Within DFT (r2SCAN), GaPb₂AgS₄ (Pmn2₁, orthorhombic) is found to have a ΔHf of -0.57 eV/atom.
Within DFT (PBEsol), ordered TlAgSe₀.₅S₀.₅ (Ima2, orthorhombic) (remark: doubtful: the gap is so narrow that the bands may be inverted) is found to have an orientationally averaged effective hole mass (harmonic average) of 0.604 m_e.
Within DFT (PBEsol), NiBaO₃ (P6₃mc, hexagonal) ((101̄0) plane strained biaxially by +2%, remaining dimensions unchanged) is found to have an orientationally averaged effective hole mass (harmonic average) of 2.166 m_e, a strain energy per atom of 5.199 meV/atom and an average of the two in-plane principal stresses (tension taken as positive) of 3.489 GPa.
Within DFT (PBEsol), SnZnAg₂STe₃ (Cm, monoclinic) is found to have a ΔHf of -0.19 eV/atom.
RhScLiSb (F4̄3m, cubic) was studied in AM05, where its elastic modulus C44 equals 86.97 GPa, its Poisson's ratio (Voigt–Reuss–Hill average) equals 0.274, its longitudinal sound speed in the polycrystalline material equals 5.316 km s⁻¹, its speed of sound (shear waves, polycrystal) equals 2.967 km s⁻¹ and its Debye temperature from elastic wave velocities equals 389.6 K.
Within SevenNet-0 (machine-learned potential), ordered Hf₀.₄Zr₀.₆N (I4/mmm, tetragonal) (remark: without LO-TO splitting) is found to have a top zone-centre optical mode of 440 cm^-1.
InMg₄Se₅ (I4/mmm, tetragonal) was studied in DFT (PBEsol), where its theoretical bandgap energy equals 0.00 eV.
Within r2SCAN+D3(BJ), Ti₅Pt₆W (Cmmm, orthorhombic) is found to have an average volume per atom of 15.0 Å³/atom.
AlSnIr₂Fe₂Ti₂ (P4̄m2, tetragonal) (uniaxially strained by -3% along [110]) was studied in hybrid DFT (HSE06) (remark: doubtful), where its strain energy per atom equals 12.30 meV/atom.
VIr4Pd3 (I4/mmm) was studied in hybrid DFT (HSE06), where its elastic modulus C33 equals 420.7 GPa, its elastic modulus C44 equals 162.6 GPa, its Poisson's ratio (Voigt–Reuss–Hill average) equals 0.285, its longitudinal sound speed in the polycrystalline material equals 5.340 km s⁻¹, its speed of sound (shear waves, polycrystal) equals 2.927 km s⁻¹ and its Debye temperature from elastic wave velocities equals 402.7 K.
Within WC, ZnSiO3 (Amm2) (on the lattice of ZnGeO3) is found to have a theoretical bandgap energy of 2.58 eV.
Within rVV10, C7H4I2O (P21) is found to have an average volume per atom of 14.7 Å³/atom.
Within PET-OMAD-S (machine-learned potential), HfCu₂P₂ (P3̄m1, trigonal) ((0001) plane strained biaxially by -1.5%, remaining dimensions unchanged) is found to have a frequency of the lowest Γ-point optical mode (negative values denote imaginary frequencies) of 115.2 cm^-1.
Within PBEsol+SOC, Ni₂Pt₅Co₂Pd (P2/m, monoclinic) is found to have an average DOS within approximately ±0.2 eV of the Fermi level of 1.237 states/eV per atom, a maximum local spin moment of 1.847 μB and a highest atom-resolved orbital moment mL in absolute value of 0.088 μB.
Ru3CoAl4 (I4/mmm) was studied in revTPSS, where its theoretical bandgap energy equals 0.00 eV.
Ga₄AlNP₄ (R3m, rhombohedral) was studied in DFT (r2SCAN), where its conduction-band effective mass equals 0.17 m_e.
MoVSnS₆ (P3m1, trigonal) (pressure: 2 GPa) was studied in WC, where its average DOS within approximately ±0.2 eV of the Fermi level equals 0.310 states/eV per atom, its spin polarization near the Fermi level equals 37.66 % and its maximum local spin moment equals 1.034 μB.
Sb₄Ta₂O₁₁ (P1̄, triclinic) was studied in DFT (PBEsol) (remark: doubtful), where its conduction-band effective mass equals 1.09 m_e.
TaLi₃Se₄ (I4̄2m, tetragonal) was studied in DFT (PBEsol), where its frequency of the lowest Γ-point optical mode (negative values denote imaginary frequencies) equals 43.41 cm^-1.
V₂Zr₂B₃ (C2/m, monoclinic) (under biaxial strain of +2% in the (010) plane) was studied in AM05, where its average DOS within approximately ±0.2 eV of the Fermi level equals 0.737 states/eV per atom.
Nb12InAl3 (Pmmm) (-1.5% uniaxial strain along [010]) was studied in DFT (r2SCAN), where its longest Nb bond length in the first coordination shell equals 3.273 Å and its mean transverse normal strain equals 0.526 %.
Within WC, CaSe (Pm3̄m, cubic) is found to have a conduction-band effective mass of 0.45 m_e.
BaSrTl4S4 (P2/m) was studied in rVV10, where its orientationally averaged effective hole mass (harmonic average) equals 0.373 m_e.
SeO₂ (Pmc2₁, orthorhombic) (under biaxial strain of -0.75% in the (100) plane) was studied in TASK, where its median energy of optical transitions equals 8.250 eV.